At the r²SCAN+D4 level, LiI₃ (P-62c) shows a lowest optical phonon frequency ω_opt(Γ) of -22 1/cm and a highest Γ-point phonon frequency without LO–TO splitting of 224 1/cm.
According to r²SCAN+rVV10, BiSeI (Pnma) has a lowest optical phonon frequency ω_opt(Γ) of 20 1/cm and a wavenumber of the highest vibrational mode at the Brillouin zone center with TO–LO splitting of 185 1/cm.
According to r²SCAN+D4, LaIO₄ (Pc) has a lowest optical phonon frequency ω_opt(Γ) of 46 1/cm, a wavenumber of the highest vibrational mode at the Brillouin zone center with TO–LO splitting of 818 1/cm and a minimum eigenvalue of the static dielectric tensor of 13.48.
At the r²SCAN+rVV10 level, BiTeCl (P63mc) shows a lowest optical phonon frequency ω_opt(Γ) of 19 1/cm and a wavenumber of the highest vibrational mode at the Brillouin zone center with TO–LO splitting of 196 1/cm.
According to r²SCAN+rVV10, CaI₃(SCN) (P2₁/m) has a lowest optical phonon frequency ω_opt(Γ) of -29 1/cm and a wavenumber of the highest vibrational mode at the Brillouin zone center with TO–LO splitting of 2194 1/cm.
At the r²SCAN+rVV10 level, YCuTe₂ (P3m1) shows a lowest optical phonon frequency ω_opt(Γ) of 71 1/cm and a highest phonon frequency of 205 1/cm.
According to r²SCAN+rVV10, Zn(OH)Br (Pna2₁) has a lowest optical phonon frequency ω_opt(Γ) of 44 1/cm, a wavenumber of the highest vibrational mode at the Brillouin zone center with TO–LO splitting of 3749 1/cm and a mean wavenumber of the polar vibrational modes of 132 1/cm.
According to r²SCAN+rVV10, CsHfF₅ (P4/m) has a lowest optical phonon frequency ω_opt(Γ) of 64 1/cm and a wavenumber of the highest vibrational mode at the Brillouin zone center with TO–LO splitting of 608 1/cm.
According to r2SCAN, SrPt₃P (P4mm) has a lowest optical phonon frequency ω_opt(Γ) of 79 1/cm and a highest Γ-point phonon frequency without LO–TO splitting of 405 1/cm.
According to r²SCAN+rVV10, SnI2 (Pnma) has a lowest optical phonon frequency ω_opt(Γ) of 17 1/cm and a highest Γ-point phonon frequency without LO–TO splitting of 149 1/cm.
At the r²SCAN+rVV10 level, LaGa₂ (P6/mmm) shows a lowest optical phonon frequency ω_opt(Γ) of 67 1/cm and a highest Γ-point phonon frequency without LO–TO splitting of 250 1/cm.
According to r²SCAN+rVV10, TlI₃ (C2/m) has a lowest optical phonon frequency ω_opt(Γ) of 26 1/cm and a wavenumber of the highest vibrational mode at the Brillouin zone center with TO–LO splitting of 154 1/cm.
According to r²SCAN+rVV10, KAg₂P (P4/nmm) has a lowest optical phonon frequency ω_opt(Γ) of 42 1/cm and a wavenumber of the highest vibrational mode at the Brillouin zone center with TO–LO splitting of 313 1/cm.
At the r²SCAN+rVV10 level, Na2Be3Al2F14 (P1) shows a lowest optical phonon frequency ω_opt(Γ) of 38 1/cm and a wavenumber of the highest vibrational mode at the Brillouin zone center with TO–LO splitting of 953 1/cm.
According to r²SCAN+rVV10, Cs₂GeCl₄ (Fmm2) has a lowest optical phonon frequency ω_opt(Γ) of 40 1/cm and a wavenumber of the highest vibrational mode at the Brillouin zone center with TO–LO splitting of 268 1/cm.
According to r²SCAN+rVV10, CsTlRe₂O₈ (R-3) has a lowest optical phonon frequency ω_opt(Γ) of 3 1/cm and a wavenumber of the highest vibrational mode at the Brillouin zone center with TO–LO splitting of 992 1/cm.
At the r²SCAN+D4 level, La₄O₅Cl₂ (R-3m) shows a lowest optical phonon frequency ω_opt(Γ) of 41 1/cm, a wavenumber of the highest vibrational mode at the Brillouin zone center with TO–LO splitting of 524 1/cm and a minimum eigenvalue of the static dielectric tensor of 7.20.
According to r²SCAN+rVV10, LiF (I4₁md) has a lowest optical phonon frequency ω_opt(Γ) of 61 1/cm and a wavenumber of the highest vibrational mode at the Brillouin zone center with TO–LO splitting of 775 1/cm.
According to r²SCAN+rVV10, SrAl₂O(BO₃)₂ (R-3c) has a lowest optical phonon frequency ω_opt(Γ) of 13 1/cm and a wavenumber of the highest vibrational mode at the Brillouin zone center with TO–LO splitting of 1410 1/cm.
At the r²SCAN+rVV10 level, PbSnCl₄ (P2₁/m) shows a lowest optical phonon frequency ω_opt(Γ) of -18 1/cm and a wavenumber of the highest vibrational mode at the Brillouin zone center with TO–LO splitting of 253 1/cm.
According to r²SCAN+rVV10, elpasolite Cs₂LiLaCl₆ (Fm-3m) has a lowest optical phonon frequency ω_opt(Γ) of 29 1/cm and a wavenumber of the highest vibrational mode at the Brillouin zone center with TO–LO splitting of 295 1/cm.
At the r²SCAN+rVV10 level, LiAlI₄ (Pc) shows a lowest optical phonon frequency ω_opt(Γ) of 27 1/cm and a wavenumber of the highest vibrational mode at the Brillouin zone center with TO–LO splitting of 360 1/cm.
According to r²SCAN+rVV10, KAgTe (P6₃/mmc) has a lowest optical phonon frequency ω_opt(Γ) of 42 1/cm and a wavenumber of the highest vibrational mode at the Brillouin zone center with TO–LO splitting of 161 1/cm.
According to r²SCAN+rVV10, BaAgP (P6₃/mmc) has a lowest optical phonon frequency ω_opt(Γ) of 72 1/cm, a wavenumber of the highest vibrational mode at the Brillouin zone center with TO–LO splitting of 261 1/cm and a mean wavenumber of the polar vibrational modes of 135 1/cm.
At the r²SCAN+rVV10 level, NaLi2Sb (Fm-3m) shows a lowest optical phonon frequency ω_opt(Γ) of 142 1/cm and a wavenumber of the highest vibrational mode at the Brillouin zone center with TO–LO splitting of 315 1/cm.
According to r²SCAN+rVV10, Bi₂O₂(TeO₃) (Cmc2₁) has a lowest optical phonon frequency ω_opt(Γ) of 35 1/cm and a wavenumber of the highest vibrational mode at the Brillouin zone center with TO–LO splitting of 733 1/cm.
At the PBEsol level, LaPt2Cd2 (I4/mmm) shows a lowest optical phonon frequency ω_opt(Γ) of 65 1/cm, a highest Γ-point phonon frequency without LO–TO splitting of 162 1/cm and a La vibrational wavenumber (in phase with its own images) of 78 1/cm.
At the r²SCAN+rVV10 level, KAsF₆ (P312) shows a lowest optical phonon frequency ω_opt(Γ) of -24 1/cm and a wavenumber of the highest vibrational mode at the Brillouin zone center with TO–LO splitting of 744 1/cm.
According to r²SCAN+D4, HfNI (Pmmn) has a lowest optical phonon frequency ω_opt(Γ) of 42 1/cm and a wavenumber of the highest vibrational mode at the Brillouin zone center with TO–LO splitting of 669 1/cm.
At the r²SCAN+rVV10 level, ZrGeTe4 (Cmc21) shows a lowest optical phonon frequency ω_opt(Γ) of 42 1/cm and a wavenumber of the highest vibrational mode at the Brillouin zone center with TO–LO splitting of 240 1/cm.
At the r²SCAN+rVV10 level, cubic CsSnCl₃ (Pm-3m) shows a lowest optical phonon frequency ω_opt(Γ) of -58 1/cm and a wavenumber of the highest vibrational mode at the Brillouin zone center with TO–LO splitting of 224 1/cm.
According to r²SCAN+rVV10, Tl₂Cu₂ThTe₄ (C2/m) has a lowest optical phonon frequency ω_opt(Γ) of 16 1/cm and a highest phonon frequency of 166 1/cm.